Calculations on a neutral Se monovacancy in hexagonal WMoSe₂Te₂ (space group P6̄m2, #187) (24-atom cell, chemical potentials of the pure elements) with PBE (remark: doubtful: it includes the strain energy of another functional's geometry) yield an E_form of 3.37 eV.